{"compound": "Nb3Al2N", "space_group": "P4132", "method": "r2SCAN meta-GGA", "calculated VBM–CBM gap [eV]": 0.00, "measured": "band gap 0 eV (A13, a metal, no gap)"}
{"compound": "silver gallium iodide AgGaI4", "space_group": "#63", "method": "r2SCAN meta-GGA", "magnetization M [μB/atom]": 0.00}
{"compound": "cobalt hydride Co3H", "space_group": "#182", "method": "r2SCAN meta-GGA", "largest atom-resolved magnetic moment [μ_B]": 1.72, "Js [T]": 1.74, "absolute DOS spin polarization at EF [%]": 65, "energy of the lowest non-ferromagnetic order relative to the ferromagnetic state [meV per magnetic atom]": 139}
{"compound": "nickel palladium germanide NiPdGe", "space_group": "#189", "method": "r2SCAN meta-GGA", "volumetric mass density [g cm⁻³]": 9.84, "energy above the convex hull of competing phases [meV per atom]": 42, "atomization energy per atom [eV per atom]": 4.61, "Fermi-level density of states [per eV per atom]": 0.26, "measured": "NiPdGe (PbFCl type, P4/nmm): density 9.74 g/cm³ (X-ray density, X-ray diffraction)"}
{"compound": "LiCdBr3", "space_group": "P3m1", "method": "r²SCAN+D4", "formation energy [eV per atom]": -1.29}
{"compound": "KBaBi intermetallic", "space_group": "#194", "method": "r²SCAN+rVV10", "G [GPa]": 13.8, "Young's modulus E [GPa]": 34.5}
{"compound": "manganese iron germanide Mn4FeGe", "space_group": "#141", "method": "r2SCAN meta-GGA", "formation energy [eV per atom]": -0.08}
{"compound": "BCuF6Tl", "space_group": "#11", "method": "r2SCAN meta-GGA", "formation energy [eV per atom]": -2.46}